Computed values

- Ti<sub>2</sub>VSb (P4<sub>2</sub>/mmc): r²SCAN calculated band gap with spin-orbit coupling 0.00 eV
- LaGeTe<sub>3</sub> (P2<sub>1</sub>/c): r2SCAN+rVV10 mean Bader charge (La) 1.76 e, mean Bader charge (Ge) 0.32 e, mean Bader charge (Te) -0.69 e
- Ni<sub>3</sub>SiP (Pmc2<sub>1</sub>): r²SCAN mean Bader basin volume (Ni) 11.5 Å³, mean Bader basin volume (Si) 12.0 Å³, mean Bader basin volume (P) 16.2 Å³
- NaTl<sub>4</sub>Np<sub>3</sub>O<sub>12</sub> (Im-3m): HSE sizes of the largest moments within atomic spheres (Np) 0.89 μB
- YRuAl (Pnma): r²SCAN absorption of a small sphere in water (400 to 700 nm) 13 μm²/μm³, absorption of a small sphere in water (700 to 1350 nm) 4.1 μm²/μm³
- FrOsF<sub>6</sub> (R-3m): r²SCAN sizes of spin moments (with spin-orbit coupling, Os) 1.37 μB
- Zr2Pd2InBi (I-42d): r2SCAN shifted to the HSE06 gap + spin-orbit coupling refractive index at long wavelengths 4.55, electronic permittivity 20.7, refractive index at 589 nm 5.12, birefringence at long wavelengths 0.019, birefringence at 589 nm 0.251, onset of direct absorption at 1 per μm 0.86 eV
- Rh<sub>4</sub>Pt<sub>5</sub>Cu (P4/mmm): r²SCAN log moment slope with log volume 6.91, hydrostatic bulk modulus 244 GPa